Simulation summary

Ag1 Au1 (11-20) (space group P-6m2) (5.8 Å film) was studied in PBEsol+D3(BJ), where its mean density of states in a window of roughly ±0.2 eV centred on EF equals 0.371 states/eV per atom.
Within DFT (PBEsol), the (11-20) surface of Sn2GeSi (space group P3m1) (4.3 Å film, hydrogen-capped) is found to have an electron affinity of 3.18 eV.